Calculated properties

Calculations on AuPd₂La (#51) with PBEsol+DMFT (remark: doubtful: differences from other cells or methods may come from unequal k-meshes, smearings or other settings) yield a maximum instantaneous local moment of a d shell of 0.659 μ_B.
Measurements on BaO (Fm-3m) find an ionisation energy of 5 eV (photoemission threshold). With rVV10, we obtain for BaO(10-10) (#194) (15.6-Å-thick slab) an ionization energy of 3.04 eV.